Calculated properties

HfTiNb2Ge2 in I4mm, (100)-oriented surface, 7.6 Å thick film | DFT-r2SCAN | electron work function: 4.02 eV
NH4At in P-43m, (110)-oriented surface, 6.2 Å thick film | DFT-PBEsol | electron affinity χ: 2.45 eV